First-principles data

Q: What does r2SCAN on r2SCAN+rVV10 geometries give for a C atom (in CH3; bonded to 3 H, and to Al of the surface) of reacted AlMe3 (split into C2H6Al (on F) and CH3 (on Al)) on non-crystalline Al2O3 carrying 7.2 fluorine atoms per nm² of surface (surface concentration Γ = 0.90 nm⁻²) (remark: one small patch, and a learned potential made the glass; the surface is metastable, as it has a lower form; other products may be lower)?
A: The Bader charge of C (ground state) is -0.77 e, the Bader charge of C (with the core hole, counting its charge) is -1.39 e and the adsorbate's gain of Bader electrons with the core hole (which overstates the charge transfer) is 0.16.

Q: What does RPBE give for an N dangling bond (backed by three Ga) near the interface of Si3N4 on the polar faces of GaN (0.9 Å into the GaN from interface 2, the N face, (000-1), of GaN against Si3N4, total charge 0, reaction: N• + H2 → N-H + H) (remark: one path at one site in one model; the released atom ends up bonded, not free; an end point may not be fully relaxed; not checked against measurements)?
A: The forward barrier is 0.24 eV, the reverse barrier is 0.88 eV and the reaction energy (final less initial state) is -0.64 eV.

Q: What does rev-vdW-DF2 give for 1,3-CHD/Mo(111) (chd: 1,3-cyclohexadiene)?
A: The shortest bond from adsorbate C to surface Mo is 2.25 Å, the shortest bond from adsorbate H to surface Mo is 2.15 Å, the longest C-C bond length within the adsorbate is 1.53 Å and the C-H bond length within the adsorbate is 1.16 Å.

Task: estimate the r2SCAN+rVV10 result for MoOCl4 on am-SiO2 with a surface Si-CH3 concentration of 4.1×10¹⁴ cm⁻² (not dissociated, surface concentration 0.69E14 cm-2) (remark: one small patch, and a learned potential made the glass).
Answer: deformation energy of the surface 0.01 eV, deformation energy of the adsorbate 0.01 eV, interaction energy of the deformed adsorbate and surface -0.56 eV, nonlocal dispersion term of the adsorption energy -0.39 eV, zero-point energy change on adsorption 0.01 eV and highest harmonic wavenumber of the adsorbate 1045 cm-1

Task: estimate the ωB97X-D3(BJ) result for gaseous Ir(MeCp)(chd)⁺ (doublet, cation of: (1,3-cyclohexadiene)(methylcyclopentadienyl)iridium).
Answer: Hirshfeld charge on the Ir atom 0.28 e, Hirshfeld charge on the methylcyclopentadienyl ligand 0.38 e, Hirshfeld charge on the 1,3-cyclohexadiene ligand 0.35 e, Hirshfeld spin population on the Ir atom 0.46, Hirshfeld spin population on the methylcyclopentadienyl ligand 0.23 and Hirshfeld spin population on the 1,3-cyclohexadiene ligand 0.31

Q: What does harmonic transition-state theory on rev-vdW-DF2 give for CHCO(ads) → CHC(ads) + O(ads) on the Ir(111) surface (remark: this method missed its lab check on barriers)?
A: The log10 of the forward rate constant in s⁻¹ (200 °C) is -8.1, the log10 of the forward rate constant in s⁻¹ (300 °C) is -4.5, the log10 of the forward rate constant in s⁻¹ (400 °C) is -1.9 and the log10 of the backward rate constant in s⁻¹ (300 °C, per site at unit coverages) is 1.3.

Q: What does transition-state theory on optB88-vdW//r2SCAN+rVV10 give for (1-ethyl-1,4-cyclohexadiene)(ethylbenzene)ruthenium adsorbed on a full inhibitor layer of trimethoxy(propyl)silane (bound by Si(nPr)(OMe)3 → SiC6H15O3* + ½ H2; 1.9 per nm²) on clean Ru(0001) surface (supercell area of 1.57 nm²) (remark: not checked against measurements; with estimated vibrations)?
A: The Arrhenius activation energy of molecular desorption (250 °C) is 0.94 eV, the log10 of the rate constant of molecular desorption in s⁻¹ (150 °C) is 7.8, the log10 of the rate constant of molecular desorption in s⁻¹ (250 °C) is 10.0 and the log10 of the rate constant of molecular desorption in s⁻¹ (350 °C) is 11.5.

Q: What does RPBE//rev-vdW-DF2 give for an adlayer of cod on Al-terminated θ-CuAl2(001) (1.83 nm² cell, cod: 1,5-cyclooctadiene) (remark: not checked against measurements)?
A: The mean adsorption energy per adsorbate (negative if bound) (0.5 per nm²) is -0.26 eV, the mean adsorption energy per adsorbate (negative if bound) (1.1 per nm²) is -0.25 eV, the mean adsorption energy per adsorbate (negative if bound) (1.6 per nm²) is -0.15 eV, the mean adsorption energy per adsorbate (negative if bound) (2.2 per nm²) is -0.17 eV, the mean adsorption energy per adsorbate (negative if bound) (2.7 per nm²) is 0.03 eV and the mean adsorption energy per adsorbate (negative if bound) (3.3 per nm²) is 0.38 eV.

Task: estimate the r2SCAN+rVV10 result for tricarbonyl(trimethylenemethane)ruthenium adsorbed on a full inhibitor layer of 2,2,6,6-tetramethyl-3,5-heptanedione (enol) (bound by Hthd + NH2* → C11H19O2* + NH3; 1.7 per nm²), less one molecule per cell, on amorphous Si3N4 surface with 4.3 NH2 nm⁻² and 4.3 NH nm⁻² (supercell area of 1.16 nm²) (remark: not checked against measurements; one patch of a glass that a learned potential made; the reference layer relaxed to a lower form; the slab has a lower form).
Answer: molecular adsorption energy (negative if bound) -0.77 eV

Q: What does RPBE + Boltzmann transport give for CaCu5-type LaCu5 (remark: the same calculation in r2SCAN missed its lab check)?
A: The electron mean free path at 295 K, as ρλ over the phonon-limited resistivity (along a) is 4.16 nm, the electron mean free path at 295 K, as ρλ over the phonon-limited resistivity (along c) is 4.75 nm, the current-weighted electron mean free path at 295 K (along a) is 4.99 nm and the current-weighted electron mean free path at 295 K (along c) is 5.20 nm.

Task: estimate the dielectric-dependent range-separated hybrid r2SCAN result for a single Sc atom adsorbed on a suspended 2H-WSe2 monolayer (remark: the same atoms are lower as another defect; such values missed their lab check).
Answer: transition level above valence band (+1/0) 1.52 eV, transition level below conduction band (+1/0) 1.05 eV, transition level relative to the vacuum level (+1/0) -4.24 eV, transition level above valence band (0/-1) 2.69 eV, transition level below conduction band (0/-1) -0.11 eV and transition level relative to the vacuum level (0/-1) -3.08 eV

Task: estimate the RPBE result for β-brass (CuZn) (Pm-3m, No. 221).
Answer: lattice constant a 3.0014 Å
In experiments on it, a = 2.945 Å (CsCl type).

Q: What does detailed balance with unit sticking on rev-vdW-DF2 give for an adsorbed Br atom on the Si-terminated HfSi(210) surface (b < c < a) (remark: this method missed its lab check on binding energies)?
A: The log10 of the desorption rate constant in s⁻¹ (200 °C) is -23.1, the log10 of the desorption rate constant in s⁻¹ (300 °C) is -16.6 and the log10 of the desorption rate constant in s⁻¹ (400 °C) is -12.1.

Q: What does DFT-HSE06 give for the H-H pair (H_i–H_i) in polar orthorhombic HfO2 (Pca2_1, No. 29) (charge +1, spin 1/2, about C1 symmetry, nucleus: H with 1 O at 0.97 Å and 2 Hf at 2.44 to 2.45 Å, part of the defect, 2.9 Å from the atom with the most spin) (remark: this charge is never the stable one; the electron may be partly the host's own)?
A: The principal ¹H hyperfine value (smallest in size) is -1.84 MHz, the principal ¹H hyperfine value (middle in size) is -2.28 MHz and the principal ¹H hyperfine value (largest in size) is 4.08 MHz.

Task: estimate the r2SCAN+rVV10 result for the etch step CHF3(g) → CHF (on 1 O) + 2 F (each on 1 Ir) (CHF3 breaking its C-F bond) on (110)-oriented IrO2 with a clean surface (cell area 1.20 nm²).
Answer: zero-point correction to the adsorption energy before reaction 0.04 eV and zero-point correction to the reaction energy (from the separated reactants to the product) 0.02 eV

Q: What does r2SCAN-D4/SMD//B3LYP-D4 give for the aqueous-phase reaction of H3PO4 with Ge(OH)2(SiH3)2 to form P(O)(OH)2(OGe(OH)2(SiH3)) and SiH4 (solutes in molecular (undissociated) form, 1 M in pure water, implicit solvation only) (remark: checked against only a few measurements)?
A: The Gibbs energy of reaction at 25 °C is -46.9 kJ/mol.